{"compound": "HfTi₂Ni₃PdAs₄", "space_group": "Pm, #6", "method": "r²SCAN", "Hf RMS displacement per axis at 298 K [Å]": 0.066, "Ti RMS displacement per axis at 298 K [Å]": 0.072, "Ni RMS displacement per axis at 298 K [Å]": 0.078, "Pd RMS displacement per axis at 298 K [Å]": 0.078, "As RMS displacement per axis at 298 K [Å]": 0.071}